At the CCSD(T)//ωB97X-D3(BJ) level, e + Ge(NH2)3 → NH2 + Ge(NH2)2+ + 2e (dissociative ionization, gas phase) (remark: not checked against measurements) shows a thermodynamic threshold energy at 0 K of 10.17 eV.

According to DD-r²SCAN + one-dimensional multiphonon theory with HSE06 coupling, K in an interstitial position in α-quartz silica (P3221) (net spin 0 μB at charge +1 and 1 μB at charge 0) (remark: one charge is never the lowest (negative U); one vibration describes it poorly; from an extrapolated curve; other routes probably dominate; such values missed their lab check badly, and real capture can be far faster) has a direct multiphonon electron capture cross-section at 300 K, charge state +1 of 1.8e-20 cm².

At the r²SCAN with a full core hole level, an O atom (neighbours Ga at 1.81 Å (which has 4 O), Ga at 1.84 Å (4 O), Zn at 1.92 Å (4 O)) in amorphous phase of InGaZnO4 (3 K/ps quench) (defect-free, quenched sample 4, 1 eV broadening, energy scale calibrated to ZnO's measured peak) (remark: such values missed their lab check; a learned potential made the glass) shows an E_onset (O K-edge, σ = 0.25 Mb) of 532.87 eV, a centroid energy of the O K-edge absorption spectrum between 528 and 548 eV of 538.93 eV, a photon energy of the 1st of 3 absorption maxima at the oxygen K edge of 536.2 eV, a position of the 2nd of 3 oxygen K-edge absorption peaks of 539.0 eV and an O K-edge absorption peak energy (3rd of 3 peaks) of 543.0 eV.

According to rev-vdW-DF2, an adlayer of iPr-dad on Al/Co-terminated CoAl(110) (1.6 nm² cell, iPr-dad: 1,4-diisopropyl-1,4-diazabutadiene) (remark: at best metastable in rev-vdW-DF2; a forced packing, past saturation) has a Φ(θ = 3.1 nm⁻²) of 3.35 eV and an average net Bader charge on each adsorbate at 3.1 nm^-2 of -1.41 e.

According to r²SCAN+SOC + Boltzmann transport with a constant mean free path, Nb3 S6 Sn1 (P6322) (r2SCAN structure) (remark: not checked against measurements) has a three-axis average of the transverse orbital MR at a field-mean free path product of 100 T nm of 1.1 %, a three-axis average of the transverse orbital MR at a field-mean free path product of 1000 T nm of 52 %, an orbital LMR at B × MFP = 100 T nm (mean of three axes) of 0.022 % and an orbital LMR at B × MFP = 1000 T nm (mean of three axes) of 0.24 %.

At the rev-vdW-DF2//r²SCAN+rVV10 level, the ligand transfer O* + Hacac → O-H* + acac*, which hands acac to a top Cu atom (originally bonded to 1 O) on bare Cu2O(111) surface (1.24 nm² cell) (remark: not checked against measurements) shows an adsorption energy E_ads prior to reaction, with negative values for exothermic adsorption of -1.25 eV and a reaction energy ΔE_r from the isolated reactants to the product of -1.17 eV.

According to RPBE + a Boltzmann size-effect model, B32 lithium aluminide (averaged over orientations, single crystal with fully diffuse surfaces) (remark: not checked against measurements; its bulk resistivity comes from a calculation that missed its lab check) has an electrical resistivity at T = 295 K for a square cross-section interconnect line with 5 nm width of 102 μΩ·cm, an electrical resistivity at T = 295 K for a square cross-section interconnect line with 10 nm width of 68.9 μΩ·cm, an electrical resistivity at T = 295 K for a square cross-section interconnect line with 20 nm width of 51.9 μΩ·cm and an electrical resistivity at T = 295 K for a square cross-section interconnect line with 50 nm width of 41.7 μΩ·cm.

At the rev-vdW-DF2 level, Zn(C2H5)F adsorbed on Ir(111) (remark: some starts fell apart, so it may be short-lived) shows a closest Zn(ads)–Ir(surf) contact of 2.68 Å, a closest F(ads)–Ir(surf) contact of 2.10 Å, a d_Zn–C of the adsorbed species of 1.98 Å, a d_C–H of the adsorbed species of 1.10 Å, a C-C bond length of the adsorbed species of 1.52 Å and a d_Zn–F of the adsorbed species of 2.03 Å.

According to r²SCAN-D4//PBE0-D3(BJ), the gas-phase reaction RuCpEt(CO)2 + HF → RuEtF(CO)2 + CpH (remark: not checked against measurements) has a ΔrH(298 K) of 125.1 kJ mol⁻¹.

At the TASK on r²SCAN+rVV10 geometries level, arsenic-doped 2H-WS2 (P63/mmc) at a doping level of 5.7×10²⁰ atoms/cm³ (1.56% S-site substitution) (bulk layered crystal, periodic array of neutral dopants, at the undoped r2SCAN+rVV10 lattice, no spin-orbit coupling) (remark: the same calculation in HSE06 missed its lab check) shows an optical mass for E ∥ c in the rigid-band model of the undoped crystal at matched hole density of 0.914 mₑ and an optical mass for E ⊥ c in the rigid-band model of the undoped crystal at matched hole density of 0.675 mₑ.

According to PBEsol on rescaled r²SCAN geometries, F trapped at a vacancy of Si in CoSi (P213) (F next to 6 Co and 3 Si, including the vacancy's formation, F taken from HF with release of H2, removed Si referred to the pure element) (remark: not checked against measurements) has an energy of solution ΔE_sol (ZPE not included) of 5.34 eV and a solution energy with zero-point vibrational energy (ZPVE) evaluated at the r2SCAN level of 5.26 eV.

At the HSE06-D3(BJ)//r²SCAN+rVV10 level, the reaction [C4H9S]* + Ru(EtCp)2 → EtCp* + [C4H9S]Ru(EtCp) (Ru(EtCp)2 = bis(ethylcyclopentadienyl)ruthenium) at a full inhibitor layer of butanethiol (bound by BuSH + OH* → C4H9S* + H2O; 2.7 per nm²), less one molecule per cell, on amorphous TiO2 with 4.1 OH per nm² (1.46 nm² cell) (remark: not checked against measurements; a higher saddle may lie on the way; from a constrained structure, not a true saddle; one patch of a glass that a learned potential made; the constraint may raise the top; the products lie above the transition state) shows a transition-state energy relative to the separated reactants of 1.35 eV.

According to ωB97M-V//ωB97X-D3(BJ), gaseous WH5 (name: tungsten pentahydride) has a tungsten 5d content of the orbital containing the added electron in the relaxed negative ion of 98 % and a root-mean-square orbital radius r_rms of the excess electron (relaxed anion) of 1.3 Å.

According to r2SCAN meta-GGA, near-interface oxygen vacancy in a-Al2O3/a-SiO2 (2.1 Å into the amorphous Al2O3 from interface 1) (remark: one site in one model; an unsure charge correction; a lower structure may be missing; the same calculation in HSE06 missed its lab check) has a (+2/0) charge transition level above the VBM of amorphous Al2O3 of 2.96 eV.

At the r2SCAN meta-GGA level, GaN (P63mc) with O on 2.08% of the N sites (9.2×10²⁰ cm⁻³) (periodic array of neutral dopants, at the undoped r2SCAN lattice, no spin-orbit coupling) (remark: not checked against measurements) shows a Fermi level relative to the conduction band minimum of the undoped host at the same electron concentration with a jellium background of 1.177 eV.

At the r²SCAN + Landauer transport level, Mg replacing Si at a (110) twin boundary in NiSi (MnP-type) (2.94 solute atoms per nm²) (remark: this method missed its lab check on pure metals' clean boundaries; may not be converged) shows an increase in resistance-area product over the clean boundary of 0.47 fΩ m², an area-normalized resistance of 1.64 fΩ m², a mean reflection coefficient for electrons of 49.8 % and an area-normalised Landauer conductance, G/A of 0.3036 ×10¹⁵ S/m².